{"formula": "La6BiAs3Te2", "sg": "No. 2", "case": "neutral antisite tellurium on the arsenic sublattice (Te(As)) (site 2 of 2), 36-atom cell, chemical potentials of the pure elements", "xc": "TM", "remark": "doubtful: it includes the strain energy of another functional's geometry", "formation energy [eV]": -0.08}